DFT results

Compound  Case  Functional  Remark  E_th for recoil ejection [eV]  Threshold recoil energy / frozen-atom removal energy
(100) germanium substrate, originally bare with buckled dimers in a p(2×2) pattern, that has taken up 15.6 × 10¹⁴ F atoms cm⁻²  recoil ejection of GeF3 from the surface, center-of-mass impulse on GeF3 along the outward normal, with its Ge atom 1.12 Å below the highest atom and 1 Ge-Ge bond to the substrate, cell area 1.28 nm², T = 0 K  r2SCAN molecular dynamics  this method missed its lab check on differences between elements' cohesive energies; the threshold for a recoil of one of its atoms alone could be quite different  3.63  1.27